Computed values

compound  space group  method  remark  E_f [eV per atom]
CsAgBr₂I  I4/mmm  MACE-MPA-0 (machine-learned potential)  -  -1.00
Ni₂AgCu₂  I4mm  DFT-r2SCAN  -  0.12
InB2  P6/mmm  SCAN  -  0.53
Hf₄TaC₅  I4/m  MS0  doubtful: it includes the strain energy of another functional's geometry  -0.89